Calculated properties

Formula & Space group & Case & Functional & Remark & ΔE_sub [eV] \\
\hline
CaAl2Se4 & Cccm, orthorhombic & Si_Al center, 1/12 substitution & r2SCAN+D4 & - & 3.00 \\
BaSr2AlO4F & I4/mcm, tetragonal & In_Sr center, 1/8 substitution & optB88-vdW & doubtful: it includes the strain energy of another functional's geometry & 5.19 \\
ordered Mg0.25Cd0.25Hg0.5Se & I-42m, tetragonal & Tl_Cd center, 1/4 substitution & DFT-PBEsol & - & 1.08 \\
NbW3CN3 & P-6m2, hexagonal & Ta_W center, 1/9 substitution & vdW-DF3-opt1 & doubtful: it includes the strain energy of another functional's geometry & -1.78 \\